Computed values

Compound; Symmetry; System; Functional; Remark; Surface energy [J/m2]
Fe3Sn(10-10) slab; P6_3/mmc; t_film = 13.9 Å; DFT-HSE06; doubtful: it includes the strain energy of another functional's geometry; 1.07
BaIrNiZn; R3m; (11-20) surface, 6.4 Å film; r²SCAN+rVV10; doubtful: the cells may differ in a second way, such as a distortion that only some of them made, so their differences needn't come from the stated change; 1.26
Tl2PtCl6(111) slab; Fm-3m; t_film = 16.8 Å; DFT-HSE06; -; 0.05
RuPS(001) slab; P2_1/c; t_film = 5.4 Å; DFT-PBEsol; -; 1.12
PbTe3(100) slab; P4/nmm; t_film = 13.4 Å; DFT-r2SCAN; doubtful: the reference from which the result counts may be unsound; 0.12
Nb2W(001) slab; I4/mmm; t_film = 4.9 Å; DFT (LDA); doubtful: it includes the strain energy of another functional's geometry; 2.78
K6O2Se(11-20) slab; P-31m; t_film = 3.4 Å; DFT-HSE06; -; 0.23
FrInO2(110) slab; I-42d; t_film = 20.2 Å; MS-PBEl; doubtful: it includes the strain energy of another functional's geometry; 0.56
V8Mo4Cr; C2/m; (001) surface, 9.1 Å film; DFT-r2SCAN; -; 3.18
Mg4Sn3(110) slab; Immm; t_film = 7.9 Å; DFT-PBEsol; -; 0.54
Y2PdAs2; P63mc; (10-10) surface, 11.0 Å film; r²SCAN+D3(BJ); -; 1.82
CoPt4(110) slab; I4/m; t_film = 12.9 Å; PET-OMat-S (machine-learned potential); -; 2.50
Cs2NbSeCl5(100) slab; I4mm; t_film = 7.3 Å; DFT-PBEsol; -; 0.09
FeZn2; Cmcm; (001) surface, 8.4 Å film; DFT-r2SCAN; -; 1.37
Ba2AuO2Br(11-20) slab; R-3m; t_film = 8.6 Å; r²SCAN+D4; -; 0.57
TlSbF6; C2/m; (100) surface, 7.6 Å film; HSE12s; doubtful: it includes the strain energy of another functional's geometry; 0.05